Computed values

| crystal | system | functional | ¹⁷O principal hyperfine coupling constant (smallest in magnitude) [MHz] | ¹⁷O HFC principal value Aii (second largest in magnitude) [MHz] | largest-magnitude principal value of the ¹⁷O hyperfine tensor [MHz] | core spin-polarisation contribution to A_iso(¹⁷O) [MHz] |
|---|---|---|---|---|---|---|
| corundum (Al2O3) | niobium-for-aluminum substitution, charge -1, spin 3/2, about C3 symmetry, nucleus: O with 3 Al at 1.79 to 1.93 Å and 1 Nb at 2.11 Å, 2.11 Å from the atom with the most spin, mean of 3 alike | hybrid DFT (HSE06) | -1.27 | -2.64 | 3.25 | 1.61 |